Calculated properties

We ran r²SCAN + T-matrix and Boltzmann transport on yttrium replacing gallium (Y(Ga)) in alpha-gallium oxide (defect charge q = 0, n_def = 1 × 10^20 cm^-3, orientation-averaged) (remark: this method missed its lab check) and found that its phononic thermal conductivity k_ph at 200 K is 22.9 W m⁻¹ K⁻¹, its phononic thermal conductivity k_ph at 400 K is 10.6 W m⁻¹ K⁻¹ and its phononic thermal conductivity k_ph at 600 K is 7.09 W m⁻¹ K⁻¹.
We ran r²SCAN on an O atom (bonded to 1 In and 3 Zn; to 2 In and 1 Zn without the defect; 2.52 Å from the defect) at an O vacancy (charge +2; the missing O was bonded to 1 Ga and 2 Zn; nearest metals Zn at 2.1 Å, Zn at 3.1 Å, Zn at 3.3 Å, Zn at 3.4 Å and In at 3.4 Å) in low-density amorphous InGaZnO₄ (5.24 g/cm³) (remark: not checked against measurements; a learned potential made the glass; includes a lasting rearrangement of the glass; without the cell's charged background, about 0.2 eV higher per unit of positive charge; with the core hole its sign may differ) and found that its initial-state O 1s binding energy relative to the average for oxygen in the defect-free film is 0.94 eV and its initial-state ΔBE(O 1s) vs. the same atom without the defect is 1.12 eV.
We ran PBEsol on r²SCAN geometries on Se_Rh at the unstable stacking fault along the 1/6[112̄] slip path on (111) in rhodium in Fm3̄m (remark: not checked against measurements) and found that its E_seg at the site nearest the fault plane, negative for binding is -0.325 eV.
When Ge-doped monoclinic ZrO₂ (P21/c) with 6.25% of cation sites substituted (ε_xx = ε_yy = -2% referred to the polar phase's (001) plane, this phase's own lowest-energy orientation, one SQS realization, Zr₃₀Ge₂O₆₄) is calculated with DFT-LDA (remark: not checked against measurements), the shortest lattice parameter of the pseudocubic cell is 4.898 Å, the intermediate pseudocubic lattice parameter is 5.123 Å and the pseudocubic long-axis length is 5.317 Å.
When an isolated system of one neutral boron atom and one neutral palladium atom (lowest-lying state found, measured from the free-atom dissociation limit) is calculated with scalar-relativistic PBE0 (remark: not checked against measurements), the V(r = 0.4 Å) is 901.3 eV, the V(r = 0.45 Å) is 652.9 eV, the V(r = 0.5 Å) is 485.6 eV, the V(r = 0.6 Å) is 281.6 eV, the V(r = 0.7 Å) is 163.9 eV and the V(r = 0.8 Å) is 92.19 eV.
When a Cl atom (in Cl3Hf; bonded to Hf) of the adsorbed product of the step HfCl4 → HfCl3* + Cl* on clean hexagonal La₂O₃(0001) (coverage 0.83 × 10¹⁴ cm⁻²) is calculated with HSE06 ΔSCF on r²SCAN+rVV10 geometries (remark: not checked against measurements; the product may have lower forms; a little less sure, as it converged slowly), the Cl 2p3/2 core-level shift with respect to Hf-bound Cl in gaseous HfCl₄ is -3.36 eV.
When an isolated system of one neutral fluorine atom and one neutral iridium atom (lowest electronic state found, head-on collision, vs. center-of-mass energy) is calculated with scalar-relativistic Hartree-Fock (remark: not checked against measurements; lacks spin-orbit coupling, which matters here), the turning-point distance for a collision energy of 1 eV is 1.533 Å, the turning-point distance for a collision energy of 3 eV is 1.464 Å, the turning-point distance for a collision energy of 10 eV is 1.317 Å, the turning-point distance for a collision energy of 30 eV is 1.142 Å, the turning-point distance for a collision energy of 100 eV is 0.912 Å and the turning-point distance for a collision energy of 300 eV is 0.704 Å.
When the gas-phase dissociative ionization e⁻ + SnH2(tBu) → SnH2 + tBu⁺ + 2 e⁻ is calculated with ωB97M-V//ωB97X-D3(BJ) (remark: not checked against measurements), the thermodynamic threshold (T = 0 K) is 7.94 eV.
When the band of the Si-H stretch of SiH2 bonded to Cl and O (2 modes per cell) at the reacting site after the step O-H* + SiH2Cl2 → O-SiH2Cl* + HCl on hydroxylated α-Al₂O₃(0001) surface with 15.3 bridging OH groups per nm² (1.4 nm² per periodic cell) is calculated with r²SCAN+rVV10 (remark: such values missed their lab check in r2SCAN+rVV10; the product may have lower forms), the harmonic wavenumber of the lowest mode in the band is 2214 1/cm, the harmonic frequency ω of the band's highest-frequency mode is 2243 1/cm, the ν̃_harm (E ⊥ surface) is 2241 1/cm and the harmonic wavenumber for an electric field parallel to the surface is 2225 1/cm.
We ran ωB97M-V//ωB97X-D3(BJ) on the gas-phase dissociative ionization e⁻ + Hf(NMe2)(OH) → Hf(OH)⁺ + NMe2 + 2 e⁻ (remark: not checked against measurements; spin-contaminated) and found that its thermodynamic threshold (T = 0 K) is 10.27 eV.
We ran optB88-vdW//rev-vdW-DF2 on the reaction Mo(CH3)Cl4* + H* → MoCl4* + CH4* on Mo(321) (remark: this method puts whole depositions too far uphill) and found that its reaction energy for separately adsorbed reactants and products is -0.24 eV.
We ran DFT-LDA on a 4-layer stack of InSe in AbbA BccB AbbA BaaB stacking (stacking notation starts at the bottom, capitals mark anions) (remark: not checked against measurements) and found that its unit-cell parameter frozen at the single-layer value is 3.951 Å, its potential step (top vacuum minus bottom vacuum) is -3.5 mV and its out-of-plane dipole moment per unit area P_2D (positive upward) is -0.031 pC/m.
When gaseous Si(vinyl)F3 (name: trifluoro(vinyl)silane) is calculated with ωB97M-V//ωB97X-D3(BJ), the C(2p) character of the hole left by vertical ionisation is 93 % and the rms radius of the orbital vacated by ionization without geometry relaxation is 1.3 Å.
We ran harmonic transition-state theory on RPBE//rev-vdW-DF2 on the reaction Cu(hfac)(cod)* → Cu(cod)* + hfac* on Cu(111) (cod: 1,5-cyclooctadiene, hfac: hexafluoroacetylacetonate) (remark: a lower minimum than the products' lies just after the saddle; no saddle was found on the path) and found that its log10 of the reverse rate constant in s⁻¹ at 300 °C, per site at unit coverages is 3.1.
We ran transition-state theory on r²SCAN+rVV10 on the reaction O-H* + O-Hf(OMe)3* → (O)2Hf(OMe)2* + MeOH (later ligand exchange; following O-H* + Hf(OMe)4 → O-Hf(OMe)3* + MeOH; the grafted Hf is bonded to two O of the surface) on hydroxylated monoclinic-phase HfO₂ (1̄11), OH site density 2.3 per nm² terminal plus 2.3 per nm² bridging (in-plane supercell area 1.31 nm²) (remark: this method missed its lab check on barriers; the products lie above the transition state) and found that its log10 of k in 1/s for the activated step at a temperature of 100 °C is -11.7, its log10 of k in 1/s for the activated step at a temperature of 200 °C is -6.7, its log10 of k in 1/s for the activated step at a temperature of 300 °C is -3.5 and its log10 of k in 1/s for the activated step at a temperature of 400 °C is -1.2.
We ran HSE on Al₂Zr₃ in P4₂/mnm (r2SCAN-relaxed structure) and found that its ballistic conductance per unit area across the (001) plane is 0.539 ×10¹⁵ S/m², its ballistic conductance per unit area across the (100) plane is 0.360 ×10¹⁵ S/m², its ballistic conductance per unit area across the (110) plane is 0.343 ×10¹⁵ S/m², its ballistic conductance per unit area across the (101) plane is 0.488 ×10¹⁵ S/m² and its ballistic conductance per unit area across the (111) plane is 0.452 ×10¹⁵ S/m².